Computed values

* InPd<sub>7</sub> (Fm-3m), Zn<sub>In</sub> center, 1/4 substitution: r2SCAN substitution energy 0.60 eV
* Hf2Zr2C3 (P-1), O substituting for C (next to 3 Hf and 3 Zr), 1 in 12: MACE-MPA-0 (machine-learned potential) substitution energy -3.32 eV
* Al<sub>8</sub>LaMn<sub>4</sub> (C2/m), Ge<sub>Al</sub> center (10-fold site), 1/16 substitution: BEEF-vdW (remark: not the ground state; doubtful: it includes the strain energy of another functional's geometry) substitution energy 0.14 eV
* Ca<sub>6</sub>NSSn<sub>2</sub> (Fm-3m), Al<sub>Sn</sub> center, 1/8 substitution: r2SCAN+rVV10 (remark: doubtful: it includes the strain energy of another functional's geometry) substitution energy 2.04 eV